Simulation summary

[r²SCAN] substitutional Cl at the O site in amorphous InGaZnO4, oxygen position formerly bound to one gallium (1.83 Å) and three indium atoms (2.11, 2.18, 2.27 Å) (remark: a learned potential made the glass; not checked against measurements; one site in one model; the ion has left its site, so it's more like an interstitial near a neutral vacancy; includes a lasting rearrangement of the glass; a lower form of another sort isn't counted): (1+/1-) thermodynamic transition level below the conduction band edge = 0.05 eV
[HSE] N_O in amorphous In-Ga-Zn-O (In:Ga:Zn = 10:1:1), mean over 3 sites with 3 In around the replaced O (remark: a learned potential made the glass; not checked against measurements, and a related check on crystals missed; the RPA puts such levels lower in energy): (1+/1-) thermodynamic transition level below the conduction band edge = 0.33 eV